crystal, system, method, heat of solution of Y on Zr's site [eV], heat of solution of Y on Zr's site at saturation [eV], change of volume by one atom of Y on Zr's site [Å³]
FeB-type ZrGe, dilute Y solute, r2SCAN, -1.52, 0.31, 6.7